Calculated properties

rhombohedral BiCaO₃ (R3) was studied in N12, where its relative permittivity εr (electronic contribution, averaged over directions) equals 5.058, its polarization-averaged long-wavelength refractive index equals 2.249 and its ne − no equals -0.004. Within r²SCAN, cubic Cs₃FO₄Te (P4̄3m) (-1.5% equibiaxial strain in (111)) is found to have a relative permittivity εr (electronic contribution, averaged over directions) of 2.486, a polarization-averaged long-wavelength refractive index of 1.577 and a ne − no of -0.001. monoclinic KNa₅O₂S (Cm) was studied in GGA-PBEsol (remark: doubtful), where its relative permittivity εr (electronic contribution, averaged over directions) equals 3.582 and its polarization-averaged long-wavelength refractive index equals 1.893. Mg2HgZnTe4 (Pmm2) was studied in N12 (remark: doubtful), where its relative permittivity εr (electronic contribution, averaged over directions) equals 8.102 and its polarization-averaged long-wavelength refractive index equals 2.846. trigonal O₉Sr₃Ti₂Zr (P3̄m1) (-1.2% equibiaxial strain in (0001)) was studied in r2SCAN+D3(BJ)-ATM, where its relative permittivity εr (electronic contribution, averaged over directions) equals 5.046, its polarization-averaged long-wavelength refractive index equals 2.246 and its ne − no equals 0.014. triclinic La₄Na₂OS₁₁Ta₂ (P1) (under 6 GPa) was studied in r2SCAN+D3(BJ), where its relative permittivity εr (electronic contribution, averaged over directions) equals 7.529 and its polarization-averaged long-wavelength refractive index equals 2.744. rhombohedral GaInN₄Y₂ (R3m) (uniaxial strain ε = +2.4% along [112̄0]) was studied in r2SCAN+D3(BJ) (remark: doubtful), where its relative permittivity εr (electronic contribution, averaged over directions) equals 6.900 and its polarization-averaged long-wavelength refractive index equals 2.627. InBiV2O8 (I-4m2) was studied in r2SCAN+D3(BJ)-ATM, where its relative permittivity εr (electronic contribution, averaged over directions) equals 5.103, its polarization-averaged long-wavelength refractive index equals 2.259 and its ne − no equals 0.223. BaSrSi8O18 (P312) was studied in r²SCAN, where its relative permittivity εr (electronic contribution, averaged over directions) equals 2.718, its polarization-averaged long-wavelength refractive index equals 1.649 and its ne − no equals -0.020. MgZn5Te6 (P3m1) was studied in GGA-PBEsol (remark: doubtful), where its relative permittivity εr (electronic contribution, averaged over directions) equals 8.227, its average lattice thermal conductivity at 300 K equals 10.19 W m-1 K-1, its κph(300 K) perpendicular to the c axis equals 11.17 W m-1 K-1, its κL,c(300 K) equals 8.238 W m-1 K-1, its isotropic average of the lattice thermal conductivity tensor at 300 K in the absence of isotopic disorder equals 10.51 W m-1 K-1 and its polarization-averaged long-wavelength refractive index equals 2.868. Within EV93, Ga2TaAsO8 (Cmmm) (-1.2% biaxial strain in the (010) plane) is found to have a relative permittivity εr (electronic contribution, averaged over directions) of 4.561 and a polarization-averaged long-wavelength refractive index of 2.135. rhombohedral Au₃SSe₃Ta (R3m) was studied in GGA-PBEsol (remark: doubtful), where its relative permittivity εr (electronic contribution, averaged over directions) equals 8.381, its average lattice thermal conductivity at 300 K equals 1.585 W m-1 K-1, its κph(300 K) perpendicular to the c axis equals 1.505 W m-1 K-1, its κL,c(300 K) equals 1.746 W m-1 K-1, its isotropic average of the lattice thermal conductivity tensor at 300 K in the absence of isotopic disorder equals 1.586 W m-1 K-1 and its polarization-averaged long-wavelength refractive index equals 2.895. Within r²SCAN, Ba3SrSSe3 (Pmmm) is found to have a relative permittivity εr (electronic contribution, averaged over directions) of 4.657 and a polarization-averaged long-wavelength refractive index of 2.158. orthorhombic CsI₄Li₂Rb (Imm2) was studied in AK13, where its relative permittivity εr (electronic contribution, averaged over directions) equals 2.572 and its polarization-averaged long-wavelength refractive index equals 1.604. tetragonal Ga₂SeSi (I4̄2d) was studied in GGA-PBEsol (remark: doubtful), where its relative permittivity εr (electronic contribution, averaged over directions) equals 13.24 and its polarization-averaged long-wavelength refractive index equals 3.639. tetragonal I₄MgRb₂ (I4/mmm) was studied in r2SCAN+D3(BJ)-ATM, where its relative permittivity εr (electronic contribution, averaged over directions) equals 3.168, its polarization-averaged long-wavelength refractive index equals 1.780 and its ne − no equals -0.025. Within PBEsol+D3(BJ)-ATM, NaTaF6 (Fm-3m) is found to have a relative permittivity εr (electronic contribution, averaged over directions) of 1.859, a polarization-averaged long-wavelength refractive index of 1.363 and a ne − no of 0.000. Within GGA-PBEsol, tetragonal LuMgNS (P4/mmm) (using the MgScNS cell parameters) (remark: doubtful: two programs disagree under PBEsol) is found to have a relative permittivity εr (electronic contribution, averaged over directions) of 10.70 and a polarization-averaged long-wavelength refractive index of 3.271. Within r²SCAN, rhombohedral As₂In₇P₅ (R3m) (remark: doubtful) is found to have a relative permittivity εr (electronic contribution, averaged over directions) of 10.59 and a polarization-averaged long-wavelength refractive index of 3.255. NaLi3Sr2S4 (Cm) was studied in r²SCAN, where its relative permittivity εr (electronic contribution, averaged over directions) equals 3.866 and its polarization-averaged long-wavelength refractive index equals 1.966. Within r²SCAN, Ag2InCl3 (Immm) is found to have a relative permittivity εr (electronic contribution, averaged over directions) of 4.576 and a polarization-averaged long-wavelength refractive index of 2.139. Within r2SCAN+D3(BJ), Zn5S2Se2Te (R3m) (remark: doubtful) is found to have a relative permittivity εr (electronic contribution, averaged over directions) of 6.336 and a polarization-averaged long-wavelength refractive index of 2.517. tetragonal AgAlCd₂Te₄ (I4̄2m) was studied in GGA-PBEsol (remark: doubtful), where its relative permittivity εr (electronic contribution, averaged over directions) equals 9.038 and its polarization-averaged long-wavelength refractive index equals 3.006. Within AK13, tetragonal KLi₂S₄Sb (I4̄2m) is found to have a relative permittivity εr (electronic contribution, averaged over directions) of 3.489, a polarization-averaged long-wavelength refractive index of 1.868 and a ne − no of -0.004.